Calculated properties

crystal & symmetry & case & functional & CBM depth below vacuum [eV] \\
\hline
GaAl2N3 & I-4m2 & (100) surface plane, 9.4-Å-thick slab & TM & 3.3 \\